Within DFT-PBEsol, monoclinic PdCu2Sb2 (No. 11) is found to have an atomic volume of 17.6 Å3/atom.